{"formula": "trigonal Sn3S4Se2", "sg": "P-3m1", "case": "As-on-Se substitution, 1 in 8", "xc": "vdW-DF2", "remark": "doubtful", "net μ_spin per cell [μ_B]": 0.020, "max. atomic spin moment m_s [μ_B]": 0.007}
{"formula": "BiSbTe3", "sg": "P2/m", "xc": "DFT-LDA", "ΔH_f [eV per atom]": -0.2}
{"formula": "tetragonal NiCuAl2(110) surface", "sg": "P4/mmm", "case": "6.1 Å film", "xc": "MACE-MPA-0 (machine-learned potential)", "surface energy per unit area [J/m^2]": 1.2}
{"formula": "orthorhombic SrMgF4(010) surface", "sg": "Cmc2_1", "case": "7.4 Å film", "xc": "GGA-PBE", "surface energy per unit area [J/m^2]": 0.3}
{"formula": "hexagonal In2SbI", "sg": "P6_3mc", "case": "two-dimensional (2D) nanosheet, 2 layers", "xc": "PBE+D3(BJ)", "computed electronic band gap [eV]": 0.5}
{"formula": "hexagonal Mg4PBr5(10-10) surface", "sg": "P-62m", "case": "13.6 Å film", "xc": "r2SCAN meta-GGA", "VBM depth below vacuum [eV]": 5.8}
{"formula": "cubic CsK3Cl4", "sg": "Pm-3m", "case": "neutral K antisite on the Cs site, 32-atom cell", "xc": "GGA-PBE", "average nearest-neighbor outward relaxation at the defect site [angstrom]": -0.140, "largest host-atom relaxation distance [angstrom]": 0.140}
{"formula": "monoclinic Mo2ReS5Se", "sg": "Cm", "case": "two-dimensional (2D) nanosheet, 2 layers", "xc": "PBE+D3(BJ)", "average nearest-neighbour interatomic distance [angstrom]": 2.396, "distance between the outermost atomic planes [angstrom]": 9.326, "mean interlayer spacing ⟨d⟩ [angstrom]": 6.058}
{"formula": "InN", "case": "(11-20) surface slab, about 7 Å thick, with Al for the outermost In", "xc": "GGA-PBE", "CBM depth below vacuum [eV]": 4.4}
{"formula": "monoclinic Si3C2Ge(100) surface", "sg": "C2", "case": "5.0 Å film", "xc": "GGA-PBEsol", "CBM depth below vacuum [eV]": 4.2}
{"formula": "trigonal PtCuAl3", "sg": "P3m1", "case": "neutral vacancy on the Pt sublattice, 30-atom cell", "xc": "GGA-PBE", "mean density of states in a window of roughly ±0.4 eV centred on E_F [states/eV per atom]": 0.227}
{"formula": "ilmenite-type ZnTiO3(0001) surface", "sg": "R-3", "case": "13.8 Å film", "xc": "MACE-MPA-0 (machine-learned potential)", "surface energy per unit area [J/m^2]": 0.6}